DFT results

## CdCl2-type CoCl2 (R-3m), sheet, 3 layers
HSE results
net magnetic moment μ: 1.00 μB per atom

## Cu4Mg2SiGeSe4S4 (Amm2, orthorhombic)
PET-OMAD-S+D3(BJ) (machine-learned potential) results
formation energy: -0.59 eV atom⁻¹

## LiSnBr3 (Cmc2_1, orthorhombic)
HSE results
computed Eg: 3.56 eV

## Cs2PdH4 (P42/mnm), (100) surface, 6.1 Å film
HSE results
computed Eg: 4.02 eV

## AgCuF6 (R-3, rhombohedral), (10-10) face, 4.5 Å slab
GGA-PBEsol results
net magnetic moment μ: 0.00 μB per atom

## TiGe (Cmcm, orthorhombic)
GAM results
remark: doubtful: it includes the strain energy of another functional's geometry
formation energy: -0.48 eV atom⁻¹

## NbMoCoAl9 (P312), neutral Nb-on-Al antisite (site 1 of 4), 36-atom cell
GGA-PBEsol results
average outward displacement of the defect's nearest neighbors: 0.026 angstrom
maximum host-atom displacement Δr_max: 0.193 angstrom

## PtAu4Ag4 (I4/mmm), (001) surface, 6.2 Å film
PET-OMAD-S (machine-learned potential) results
E_surf: 1.28 J m-2